crystal  case  theory  remark  energy relative to 0.875 rock-salt CaO + 0.125 rock-salt SrO [meV per formula unit]
rs-CaO (16-f.u. supercell, 2 Ca replaced with Sr)  one SQS supercell, lattice and ions fully relaxed  HSE06 on r2SCAN+rVV10 geometries  not checked against measurements  30.5